bare (110)-oriented tantalum surface, surface Ta atom (bonded to 10 Ta, and to 2 C of the adsorbate; 0.1 Å above the adsorbate-free surface's top heavy atom) beside reacted GaMe3 (split into CH3Ga (on Ta) and 2 × CH3 (on Ta)), coverage 0.81 per nm² / PBEsol ΔSCF on r²SCAN+rVV10 geometries (remark: its lab check passed, but had no case like this; other products may be lower) / core-level Ta 4f7/2 binding energy (from the Fermi level, calibrated to one measured line) 22.09 eV / core-level Ta 4f7/2 binding-energy shift (relative to the substrate's own line) 0.53 eV